Compound, Space group, Method, Result
W₅Nb, C2/m, hybrid DFT (HSE06), mean atomic volume 16.1 Å3/atom
C10H10Cl2HgN6O2, P-1, evGW@r2SCAN, computed E_g (direct) 6.011 eV